Calculations on Cs4Pr6C2I13 in I4_1/amd with r2SCAN+rVV10 yield a nearest neighbours (C–C) of 1.39 Å, a nearest neighbours (Pr–C) of 2.30 Å, a nearest neighbours (Pr–I) of 3.13 Å and a nearest neighbours (Cs–I) of 3.96 Å. Calculations on Sc3AuN in C2/c with r2SCAN meta-GGA yield a states at the Fermi level of 0.73 per eV per atom. With r2SCAN+rVV10, we obtain for BaCd2SbAs in P3m1 an electrons per atom (filled shells, Ba 5p) of 6.0, a band centre from the Fermi level (filled shells, Ba 5p) of -13.78 eV, an electrons per atom (filled shells, Cd 4d) of 10, a band centre from the Fermi level (filled shells, Cd 4d) of -9.09 eV, an electrons per atom (filled shells, Sb 5s) of 1.8 and a band centre from the Fermi level (filled shells, Sb 5s) of -9.24 eV. With r2SCAN meta-GGA, we obtain for Sc5RuGa4 in P4/mmm an electrons per atom (filled shells, Sc 3d) of 1.9, a band centre from the Fermi level (filled shells, Sc 3d) of -1.95 eV, an electrons per atom (filled shells, Ru 4d) of 7.4, a band centre from the Fermi level (filled shells, Ru 4d) of -2.17 eV, an electrons per atom (filled shells, Ga 4s) of 1.2 and a band centre from the Fermi level (filled shells, Ga 4s) of -6.70 eV. With r2SCAN+rVV10, we obtain for C11H14ClNO2 in P21 an electron mass (along b) of 2.9 m_e and an electron mass (at 5° from [101]) of 12 m_e. Calculations on MnFeRh6 in P4/mmm with r2SCAN meta-GGA yield a mean Bader basin volume (Mn) of 9.8 Å³, a mean Bader basin volume (Fe) of 9.8 Å³ and a mean Bader basin volume (Rh) of 14.8 Å³. With r2SCAN meta-GGA, we obtain for SrPdGa2Si in Imm2 (remark: metallic, and in good metals electrons carry most of the heat) a bulk over shear modulus of 2.05, a longitudinal sound speed of 4.64 km/s, a transverse sound speed of 2.52 km/s, a mean sound speed of 2.81 km/s, a Debye temperature of 312 K and a minimum lattice thermal conductivity of 0.75 W/(m K). With r2SCAN shifted to the HSE06 gap, we obtain for Ba2IrNbO6 in Fm-3m a refractive index at long wavelengths of 2.42, an electronic permittivity of 5.86, a refractive index at 589 nm of 2.55, a Abbe number of 13, an onset of direct absorption at 1 per μm of 3.68 eV and a calculated onset above band gap of 0.73 eV. With HSE06 hybrid DFT, we obtain for Ba3In2Te6 in C2/c a calculated least direct gap of 2.10 eV, a calculated band gap with spin-orbit coupling of 1.87 eV and a calculated least direct gap with spin-orbit coupling of 1.87 eV. Calculations on recoil-free γ-ray resonance absorption by antimony-121 in CdSb6S8I4 in P-1 with r2SCAN+rVV10 yield a mean isomer shift against InSb of -5.83 mm/s. With r2SCAN+U, we obtain for VP2O7 in P-1 an elastic constant (C44) of 37.9 GPa, an elastic constant (C55) of 45.7 GPa, an elastic constant (C66) of 62.2 GPa, an elastic constant (C14) of 18.9 GPa, an elastic constant (C15) of 5.7 GPa and an elastic constant (C16) of 12.5 GPa. With r2SCAN meta-GGA, we obtain for TlScS2 in P6_3/mmc a mean Bader charge (Tl) of 0.62 e, a mean Bader charge (Sc) of 1.88 e and a mean Bader charge (S) of -1.25 e. Calculations on SrIr2In9 in P6/mmm with r2SCAN meta-GGA yield an interband ε2 (0.5 eV) of 15, an interband ε2 (0.75 eV) of 17, an interband ε2 (1 eV) of 26, an interband ε2 (1.25 eV) of 36, an interband ε2 (1.5 eV) of 45 and an interband ε2 (2 eV) of 30. Calculations on Y5Cu4Al in P4/mmm with r2SCAN meta-GGA yield a states at the Fermi level per eV per atom of its element (Y 4d) of 0.82, a states at the Fermi level per eV per atom of its element (Cu 3d) of 0.10 and a states at the Fermi level per eV per atom of its element (Al 3p) of 0.36. Calculations on KTl2Sn2Br7 in Imm2 with HSE06 hybrid DFT yield a calculated least direct gap of 2.26 eV, a calculated band gap with spin-orbit coupling of 2.06 eV and a calculated least direct gap with spin-orbit coupling of 2.06 eV. With r2SCAN meta-GGA, we obtain for Mg5Ga2 in Ibam a width of hyperbolic range of 0.00 eV and a mean interband ε2 from 800 to 2500 nm of 37. Calculations on ErCo4B in P6/mmm with r2SCAN meta-GGA yield a plasma frequency of 3.36 eV, a rms Fermi velocity of 3.05 ×10⁵ m/s, a resistivity times mean free path of 15.9 ×10⁻¹⁶ Ω m², a lowest plasma frequency of 2.91 eV, a highest plasma frequency of 4.11 eV and a resistivity times mean free path along best axis of 14.1 ×10⁻¹⁶ Ω m². Calculations on Rb2Pb4O7 in P-1 with r2SCAN meta-GGA yield an electron effective mass of 0.87 electron masses. Calculations on Mg6Sn2N in Fm-3m with r2SCAN meta-GGA yield a unscreened plasma energy of free electrons of 3.49 eV, a lowest plasmon of 13.19 eV, a sunlight absorbed by an opaque piece of 44 %, a daylight through a 10 nm film of 14 % and a mean interband ε2 from 800 to 2500 nm of 13. With r2SCAN meta-GGA, we obtain for Rb3Er(PO4)2 in P-3m1 a hole mass (in the ab plane) of 6.8 m_e and a hole mass (along c) of 3.8 m_e. Calculations on Rb2Mg(CO3)2 in R-3m with HSE06 hybrid DFT yield a calculated band gap of 6.3 eV. Calculations on BaMg3Ni in Pm-3m with r2SCAN meta-GGA yield a colour CIELAB (L*) of 76, a colour CIELAB (a*) of -1, a colour CIELAB (b*) of -3 and a colour CIELAB (C*) of 3. With r2SCAN meta-GGA, we obtain for YScMg in Cmcm a site moments (Y) of 0.20 μB, a site moments (Sc) of 0.37 μB and a site moments (Mg) of 0.04 μB. Calculations on C11H9CeN2O7 in P-1 with r2SCAN+rVV10 shifted to the HSE06 gap yield a refractive index at 589 nm (at 17° from b) of 1.54, a refractive index at 589 nm (at 32° from a) of 1.72 and a refractive index at 589 nm (at 35° from c) of 1.85.